Computed values

When a sheet of BN in P-6m2 (1 layer) is calculated with DFT (LDA), the cleavage energy E$_{cl}$ is 0.16 J/m^2. When a nanosheet of magnesium alanate in P$\bar{3}$m1 (layer number N = 1) is calculated with r2SCAN+D3(BJ), the cleavage energy E$_{cl}$ is 0.39 J/m^2. We ran PET-MAD-S 1.6+D3(BJ) (machine-learned potential) on a sheet of Bi2Sb4Se6Te3 in C2/m (2 layers) and found that its cleavage energy E$_{cl}$ is 0.35 J/m^2. When a nanosheet of tungsten disulfide in P6$_{3}$/mmc (4-layer) is calculated with DFT (LDA), the cleavage energy E$_{cl}$ is 0.20 J/m^2. When a nanosheet of tetradymite-type Sb$_{2}$SeTe$_{2}$ (layer number N = 1) is calculated with PBE+D3(BJ), the cleavage energy E$_{cl}$ is 0.46 J/m^2. We ran PET-OMAD-S+D3(BJ) (machine-learned potential) on a nanosheet of ordered W$_{0.5}$Mo$_{0.5}$Se$_{2}$ in C2/m (layer number N = 1) and found that its cleavage energy E$_{cl}$ is 0.89 J/m^2. When a nanosheet of MoSSe in P6$_{3}$mc (2-layer) is calculated with DFT (LDA), the cleavage energy E$_{cl}$ is 0.35 J/m^2. When a nanosheet of SnMgTiTe$_{4}$ in R3m (2-layer) is calculated with rVV10, the cleavage energy E$_{cl}$ is 0.46 J/m^2.